Computed values

DFT (PBEsol) gives TiZrTa2N4 (space group Pmm2, no. 25) a bulk elastic modulus of 312 GPa.
SevenNet-l3i5 (machine-learned potential) predicts that TiAg2Ga (space group P63/mmc, no. 194) has a bulk elastic modulus of 102 GPa.
DFT (PBEsol) predicts that HfPd2Al (space group P4/mmm, no. 123) has a bulk elastic modulus of 167 GPa.
SevenNet-0+D3(BJ) (machine-learned potential) gives BaSe2O6 (space group R3, no. 146) a bulk elastic modulus of 9 GPa.
HSE06 hybrid DFT gives Sc2HfAg (space group P4/mmm, no. 123) a bulk elastic modulus of 78 GPa.
PET-OMAD-S (machine-learned potential) gives CrB-type CaSi (space group Cmcm) a bulk elastic modulus of 54 GPa.
PET-OMat-S (machine-learned potential) gives HfTi2AlB (space group P4/mmm, no. 123) a bulk elastic modulus of 128 GPa.
r2SCAN meta-GGA predicts that MgScCu2 (space group Fm-3m, no. 225) has a bulk elastic modulus of 88 GPa.
DFT (PBEsol) predicts that LaMn2AlGaB (space group P4mm, no. 99) has a bulk elastic modulus of 126 GPa.
MACE-MPA-0 (machine-learned potential) gives CaGa2Sb2O7 (space group R32, no. 155) a bulk elastic modulus of 55 GPa.
HSE06 hybrid DFT gives Ti2ZnSn (space group P4/mmm, no. 123) a bulk elastic modulus of 117 GPa.
PET-OMAD-S (machine-learned potential) gives SrRh2SiAs (space group I4mm, no. 107) a bulk elastic modulus of 97 GPa.